Calculated properties

DFT (r2SCAN) gives a free-standing 1.03 nm diameter [001] nanowire of WSi2 (I4/mmm) (48 atoms per repeat, as W16Si32) a broken-bond fraction of the ideal bulk-truncated structure (bulk bonds ≤ 3.13 Å) of 20 % and a proportion of under-coordinated atoms in the unrelaxed, as-cut geometry of 75 %.